Computed values

r2SCAN predicts that PtPd6Au (space group Fm-3m) has a density of 14.03 g/cc, a ⟨dNN⟩ of 2.783 Å, an a of 7.872 Å and a mean distance between the gold site and the 12 closest atoms of 2.783 Å.
r2SCAN gives Rb2Pb2S3 (space group C2/m) a density of 4.751 g/cc, a ⟨dNN⟩ of 2.842 Å, an a of 14.29 Å, a unit-cell edge length b of 4.386 Å, a cell angle beta (conventional cell) of 100.6 degrees and a mean interatomic distance between rubidium and its 4 nearest neighbouring atoms of 3.220 Å.
r2SCAN gives Ga4Se7S (space group P1) a density of 4.617 g/cc, a ⟨dNN⟩ of 2.343 Å, an a of 6.638 Å, a unit-cell edge length b of 7.544 Å, a lattice constant c of 7.744 Å and a mean interatomic distance between selenium and its 2 nearest neighbouring atoms of 2.416 Å.
HSE06 gives NaAgZnS2 (space group P3m1) a density of 4.221 g/cc, a ⟨dNN⟩ of 2.544 Å, an a of 4.151 Å, a lattice constant c of 6.865 Å and a mean distance between the silver site and the 7 closest atoms of 2.754 Å.
r2SCAN+D3(BJ) gives HfAuCl6 (space group P-1) a density of 4.898 g/cc, a ⟨dNN⟩ of 2.420 Å, an a of 5.974 Å, a unit-cell edge length b of 6.455 Å, a lattice constant c of 6.581 Å and a mean distance between the hafnium site and the 6 closest atoms of 2.456 Å.
PBEsol predicts that LuSbS (space group I4/mmm) has a density of 8.181 g/cc, a ⟨dNN⟩ of 2.702 Å, an a of 3.985 Å, a lattice constant c of 16.81 Å and a mean distance between the sulfur site and the 5 closest atoms of 2.825 Å.
r2SCAN predicts that ZnAl2O4 spinel (space group Fd-3m) (-1.5% biaxial strain in the (001) plane) has a density of 4.681 g/cc, a ⟨dNN⟩ of 1.901 Å, a shortest Al–neighbor distance in the first coordination shell of 1.895 Å, a longest Al–neighbour distance in the first coordination sphere of 1.922 Å and a strain perpendicular to the (001) plane of 1.629 %. Experimentally, unstrained ZnAl2O4 (gahnite, Fd-3m) has a density of 4.62 g/cm³ (298 K).
r2SCAN gives YCuZn (space group Cmcm) a density of 6.543 g/cc, a ⟨dNN⟩ of 2.698 Å, an a of 4.235 Å, a unit-cell edge length b of 9.953 Å, a lattice constant c of 5.247 Å and a mean distance between the copper site and the 11 closest atoms of 2.848 Å.
r2SCAN predicts that CdMoF6 (space group R-3) (remark: doubtful: two programs disagree under PBEsol) has a density of 4.540 g/cc and an a of 5.219 Å.
rVV10 gives AuAsCO (space group P21/m) a density of 5.786 g/cc, a ⟨dNN⟩ of 1.686 Å, an a of 4.648 Å, a unit-cell edge length b of 5.907 Å, a lattice constant c of 6.519 Å and a cell angle beta (conventional cell) of 105.9 degrees.
r2SCAN gives Ti4AlGeN2 (space group P-6m2) a density of 5.141 g/cc, a ⟨dNN⟩ of 2.252 Å, an a of 2.993 Å, a lattice constant c of 13.29 Å and a mean distance between the aluminum site and the 12 closest atoms of 2.909 Å.
r2SCAN predicts that Ba2HfTaO6 (space group P4/mmm) has a density of 8.580 g/cc, a ⟨dNN⟩ of 2.219 Å, an a of 5.846 Å, a lattice constant c of 4.134 Å and a mean distance between the hafnium site and the 6 closest atoms of 2.092 Å.
r2SCAN gives In5As3O3 (space group Pmm2) a density of 5.005 g/cc, a ⟨dNN⟩ of 2.236 Å, an a of 3.971 Å, a unit-cell edge length b of 12.05 Å, a lattice constant c of 5.874 Å and a mean interatomic distance between oxygen and its 2 nearest neighbouring atoms of 2.084 Å.
PBEsol gives SrFeCoP2 (space group I-4m2) a density of 5.540 g/cc, a ⟨dNN⟩ of 2.372 Å, an a of 3.707 Å, a lattice constant c of 11.53 Å and a mean distance between the strontium site and the 20 closest atoms of 3.370 Å.
r2SCAN predicts that Sc5InN6 (space group P2/m) has a density of 5.058 g/cc, a ⟨dNN⟩ of 2.240 Å, an a of 5.543 Å, a unit-cell edge length b of 3.205 Å, a lattice constant c of 7.829 Å and a cell angle beta (conventional cell) of 90.25 degrees.
r2SCAN predicts that La3GaO (space group Pm-3m) has a density of 6.654 g/cc, a ⟨dNN⟩ of 2.710 Å, an a of 5.005 Å and a mean distance between the gallium site and the 12 closest atoms of 3.539 Å.
r2SCAN gives Ba2AlIn3Se4Te4 (space group Pm) a density of 4.965 g/cc, a ⟨dNN⟩ of 2.728 Å, an a of 6.846 Å, a unit-cell edge length b of 12.01 Å, a lattice constant c of 6.880 Å and a cell angle beta (conventional cell) of 119.5 degrees.
r2SCAN gives Al3GaN2AsSb (space group Pmm2) a density of 4.331 g/cc, a ⟨dNN⟩ of 2.128 Å, an a of 3.163 Å, a unit-cell edge length b of 8.290 Å, a lattice constant c of 5.488 Å and a mean interatomic distance between aluminum and its 2 nearest neighbouring atoms of 1.843 Å.
r2SCAN+rVV10 gives SnHg4Se4Te (space group R3m) a density of 9.198 g/cc, a ⟨dNN⟩ of 2.848 Å, an a of 4.123 Å, a lattice constant c of 50.19 Å and a mean distance between the mercury site and the 6 closest atoms of 2.904 Å.
r2SCAN gives PtAl5 (space group P-3m1) a density of 5.816 g/cc, a ⟨dNN⟩ of 2.712 Å, an a of 2.881 Å, a lattice constant c of 13.10 Å and a mean distance between the platinum site and the 6 closest atoms of 2.611 Å.
r2SCAN gives NaBaAgSnTe4 (space group I-4) a density of 5.198 g/cc, a ⟨dNN⟩ of 2.932 Å, an a of 8.022 Å, a lattice constant c of 8.910 Å and a mean interatomic distance between tellurium and its 3 nearest neighbouring atoms of 2.900 Å.
r2SCAN gives Mg3Zn2Se5 (space group I-4m2) a density of 4.002 g/cc, a ⟨dNN⟩ of 2.510 Å, an a of 4.117 Å, a lattice constant c of 29.30 Å and a mean distance between the selenium site and the 4 closest atoms of 2.527 Å.
r2SCAN gives LiZnAsO4 (space group I-4) a density of 3.904 g/cc, a ⟨dNN⟩ of 1.780 Å, an a of 4.795 Å, a lattice constant c of 7.817 Å and a mean distance between the arsenic site and the 4 closest atoms of 1.701 Å.
r2SCAN predicts that In2Ga5N7 (space group I-4m2) has a density of 6.428 g/cc, a ⟨dNN⟩ of 1.986 Å, an a of 3.269 Å, a lattice constant c of 32.70 Å and a mean distance between the nitrogen site and the 4 closest atoms of 2.011 Å.
r2SCAN predicts that LiZrPtGa (space group F-43m) (+3% biaxial strain in the (001) plane) has a density of 9.355 g/cc, a ⟨dNN⟩ of 2.758 Å, a shortest Zr–neighbor distance in the first coordination shell of 2.758 Å, a longest Zr–neighbour distance in the first coordination sphere of 2.758 Å and a strain perpendicular to the (001) plane of -3.204 %.
rVV10 predicts that SnSTe (space group P-6m2) has a density of 5.575 g/cc, a ⟨dNN⟩ of 2.956 Å, an a of 4.011 Å, a lattice constant c of 11.90 Å and a mean distance between the tin site and the 6 closest atoms of 2.956 Å.
HSE06 predicts that Li2CdI4 (space group C2/m) has a density of 4.322 g/cc, a ⟨dNN⟩ of 2.780 Å, an a of 14.56 Å, a unit-cell edge length b of 4.418 Å, a lattice constant c of 7.756 Å and a cell angle beta (conventional cell) of 102.6 degrees.
r2SCAN predicts that Hg4STeSe2 (space group Cm) has a density of 7.742 g/cc, a ⟨dNN⟩ of 2.636 Å, an a of 16.26 Å, a unit-cell edge length b of 4.401 Å, a lattice constant c of 7.563 Å and a cell angle beta (conventional cell) of 117.4 degrees.
r2SCAN predicts that Li2HgCl3I (space group P1) has a density of 3.777 g/cc, a ⟨dNN⟩ of 2.428 Å, an a of 5.703 Å, a unit-cell edge length b of 5.895 Å, a lattice constant c of 6.897 Å and a mean distance between the lithium site and the 4 closest atoms of 2.482 Å.
r2SCAN gives RhPt3B4 (space group C222) a density of 11.20 g/cc, a ⟨dNN⟩ of 1.932 Å, an a of 5.357 Å, a unit-cell edge length b of 7.558 Å, a lattice constant c of 5.358 Å and a mean interatomic distance between platinum and its 4 nearest neighbouring atoms of 2.174 Å.
HSE06 predicts that RbAu3S2 (space group P-3m1) has a density of 6.672 g/cc, a ⟨dNN⟩ of 2.575 Å, an a of 6.263 Å, a lattice constant c of 5.426 Å and a mean distance between the rubidium site and the 18 closest atoms of 4.038 Å.
r2SCAN gives Cs2Rb2IBr3 (space group Cm) a density of 3.529 g/cc, a ⟨dNN⟩ of 3.552 Å, an a of 19.72 Å, a unit-cell edge length b of 4.951 Å, a lattice constant c of 8.597 Å and a cell angle beta (conventional cell) of 115.7 degrees.